Computed values

We ran HSE06 + spin-orbit coupling on holes in magnesium zirconium oxide (MgZrO3) (space group No. 148) and found that its thermopower S with 1e+18 carriers/cm³ at 900 K is 902 uV/K, its thermopower S with 1e+19 carriers/cm³ at 900 K is 704 uV/K, its thermopower S with 1e+20 carriers/cm³ at 900 K is 506 uV/K and its thermopower S with 1e+21 carriers/cm³ at 900 K is 307 uV/K.